Simulation summary

DFT-PBEsol predicts that Cu₂KS₂ in I4/mmm, No. 139 has a mass per unit volume of 4.14 g/cm3 and a total DOS at the Fermi energy of 0.57 per eV per atom.

G0W0 with the Bethe-Salpeter equation (from r2SCAN) predicts that Rb₂Ge₂Si₂O₇ in P3̄m1, No. 164 (remark: estimated for the indirect exciton, with the direct one at 5.24 eV) has a computed G0W0+BSE optical gap of 4.98 eV.

DFT-r2SCAN predicts that Ni₃YKAs₃O in P4/nmm, No. 129 has an intermediate-to-minimum plasma frequency ratio of 17.7.

PBEsol, quasi-harmonic to first order gives Zr₅Si₃C in P6₃/mcm, No. 193 an orientationally averaged linear TEC α at room temperature (GGA-PBEsol) of 7.0 ppm/K, an average linear thermal expansion coefficient from 300 to 1000 K calculated with PBEsol of 7.7 ppm/K, a mode-averaged Grüneisen parameter at room temperature calculated with the PBEsol functional of 1.43 and an isochoric thermal pressure coefficient at room temperature calculated with the PBEsol functional of 3.11 MPa/K.

In experiments on RbIO4 (I41/a), the density is 3.918 g/cm³ (tetragonal H0_4). DFT-r2SCAN gives scheelite-type rubidium periodate a mass per unit volume of 4.01 g/cm3, an energy relative to competing phases of 93 meV/atom and a cohesive energy Ec of 2.98 eV atom⁻¹.

DFT-r2SCAN gives Ti₃N₂ in Immm, No. 71 a lowest principal value of ρe-ph at room temperature from the r2SCAN functional of 16.11 μΩ-cm, a ratio of the largest to the smallest principal resistivity calculated with r2SCAN of 2.85, a Ziman resistivity ρe-ph at T = 77 K (r²SCAN) of 2.10 μΩ-cm, a temperature coefficient of resistivity (TCR) due to electron-phonon scattering at room temperature, calculated with r2SCAN of 0.446 % per K, an electron transport lifetime τtr at room temperature (Drude model, r2SCAN) of 11.3 fs and a r2SCAN plasma frequency of 4.04 eV.

DFT-r2SCAN gives Ga₅Sm₃PbO₁₄ in P3, No. 143 a mass per unit volume of 6.89 g/cm3 and an energy relative to competing phases of 49 meV/atom.

r2SCAN+rVV10 predicts that Bi₃LaS₆ in P2₁/m, No. 11 (remark: without LO-TO splitting) has a highest phonon wavenumber at q = 0 (without LO–TO splitting) of 309 cm⁻¹.